Simulation summary

We ran DFT-PBE on the (100) surface of polar orthorhombic hafnium(IV) oxide (Pca2_1, #29) (slab thickness = 5.2 Å) (remark: doubtful: it includes the strain energy of another functional's geometry) and found that its E_surf is 1.21 J/m².
We ran DFT (LDA) on the (11-20) surface of rhombohedral CuAl (R-3m, #166) (slab thickness = 5.6 Å) and found that its vacuum work function is 4.24 eV.
When a two-dimensional structure of ordered PtS0.5SeTe0.5 is calculated with PBE+D3(BJ) (remark: doubtful), the VBM depth below vacuum is 5.03 eV.
We ran PET-OMat-S (machine-learned potential) on the (001) surface of tetragonal NiLaBN (P4/nmm, #129) (slab thickness = 7.5 Å) and found that its E_surf is 0.73 J/m².
We ran r2SCAN+rVV10 on a Bi dopant on a Se site (BiSe) (next to 3 Mo) in hexagonal ordered Mo0.5W0.5Se2 (P-6m2, #187) (1 out of 16) and found that its largest on-site spin moment is 0.120 μB.
When monoclinic GaAlIn3ScN6 (Cm, #8) is calculated with DFT-PBE, the V/N is 14.3 A^3/atom.
We ran DFT (LDA) on a thin film exposing the (11-20) face of AlGa2As3 (roughly 8 Å in thickness, corresponding to a {110} face of the cubic parent) and found that its conduction band minimum below the vacuum level is 4.33 eV.
When In2AlGaSb4 (Pm) is calculated with DFT-PBEsol (remark: doubtful), the Debye temperature from elastic wave velocities is 217.8 K.
When Y6Sc6In3SiN14 (Cm) is calculated with HSEsol, the computed largest energy gap near the Fermi level is 0.445 eV, the computed energy gap between occupied and unoccupied states is 0.000 eV and the largest on-site spin moment is 0.221 μB.
We ran DFT-PBE on monoclinic ordered NiGe0.125Si0.875 (Pm, #6) and found that its lattice constant a is 5.233 Å, its b-axis lattice constant is 3.356 Å, its lattice constant c is 11.30 Å, its crystallographic density Dx is 6.180 g/cm3, its average nearest-neighbor distance ⟨dNN⟩ is 2.296 Å and its ∠(a, c) of the conventional cell is 90.04 °.
When substitutional B (BC) (site 2 of 2) in rhombohedral carbon (C) (R-3m, #166) (1 out of 64) is calculated with r2SCAN+rVV10 (remark: doubtful), the lattice constant c is 20.61 Å.
We ran DFT-PBE on a neutral vacancy on the S sublattice (VS) in cubic ordered Cd0.75Zn0.25S (P-43m, #215) (vs. pure elements, 32 atoms/cell) (remark: doubtful: it includes the strain energy of another functional's geometry) and found that its formation energy is 1.92 eV.
We ran SevenNet-0 (machine-learned potential) on monoclinic chromium phosphorus tetrasulfide (CrPS4) (C2/m, #12) (remark: doubtful: it includes the strain energy of another functional's geometry) and found that its ΔHf is -0.43 eV/atom.
When an In dopant on a Cu site (InCu) in tetragonal SnCuO2 (P4mm, #99) (1 out of 8) is calculated with DFT (LDA) (remark: doubtful: it includes the strain energy of another functional's geometry), the energy of substitution is -1.97 eV.
When the (11-20) surface of rhombohedral Hf4CN3 (R-3m, #166) (slab thickness = 6.4 Å) is calculated with DFT-PBEsol, the N(E) within ~0.2 eV of EF is 0.449 states/eV per atom.
When the (100) surface of HfTiO4 (P-421m) (7.1 Å film) is calculated with DFT-PBE, the VBM depth below vacuum is 7.56 eV.
When the (0001) surface of K3Sb (P63/mmc) (16.0 Å film) is calculated with DFT-PBEsol, the conduction band minimum below the vacuum level is 1.88 eV. When K3Sb (hexagonal, P63/mmc) is measured, the electron affinity is 1.6 eV (n-type).
We ran r2SCAN+D4 on a Sb dopant on a Mg site (SbMg) (site 2 of 3) in trigonal Cd3Mg3SeTe5 (P3m1, #156) (1 out of 9) (remark: doubtful: the moment doesn't fit the electron count, so bands are partly filled on this k-mesh) and found that its net magnetic moment of the simulation cell (spin only) is 0.778 μB and its largest on-site spin moment is 0.221 μB.
We ran DFT-PBE on the (100) surface of orthorhombic Ge5C (Imm2, #44) (slab thickness = 5.7 Å) and found that its vacuum work function is 4.75 eV.
When a Te dopant on a P site (TeP) in wurtzite indium monophosphide (P6_3mc, #186) (1 out of 18) is calculated with DFT-PBEsol, the lattice constant a is 4.183 Å, the lattice constant c is 6.854 Å, the average nearest-neighbor distance at the 4-coordinate dopant site is 2.857 Å and the relative variation of the volume per atom is 2.320 %.
We ran HSE03 on the (11-20) surface of rhombohedral ordered PbS0.4Se0.4Te0.2 (R-3m, #166) (slab thickness = 6.5 Å) (remark: doubtful: the step to a band edge, which was taken from another method's bands, may not hold here) and found that its vacuum work function is 4.36 eV.
We ran DFT-r2SCAN on the (111) surface of gamma′-trinickel aluminide (slab thickness = 6.1 Å) and found that its magnetization M is 0.31 μB per atom.
When the (010) surface of orthorhombic Ta3Hf (Cmmm, #65) (slab thickness = 11.8 Å) is calculated with DFT-PBEsol, the E_surf is 2.23 J/m².
When a sheet of W2Se3S (Cm) (1 layer) is calculated with DFT-r2SCAN (remark: doubtful), the conduction band minimum below the vacuum level is 3.87 eV.